Within LAK + Landauer transport, fluorine at a coherent Σ3 (111)[1-10] twin boundary in face-centered cubic iridium (Ir-site substitution, solute areal density 3.12 nm⁻²) (remark: the same calculation in r2SCAN missed its lab check on pure metals' clean boundaries; may not be converged) is found to have a specific resistance added to the clean boundary's of 0.284 fΩ m², a specific resistance of 0.384 fΩ m², a mean electron reflection probability of 41.6 % and a Landauer conductance per area of 1.084 ×10¹⁵ S/m².

Within PBEsol + Landauer transport, Ta at the Σ5 (210)[001] symmetric tilt grain boundary in bcc W (substituting for W, 1.11 solute atoms per nm²) (remark: the same calculation in r2SCAN missed its lab check on pure metals' clean boundaries; may not be converged) is found to have a specific resistance added to the clean boundary's of -0.020 fΩ m², a specific resistance of 1.31 fΩ m², a mean electron reflection probability of 55.1 % and a Landauer conductance per area of 0.4193 ×10¹⁵ S/m².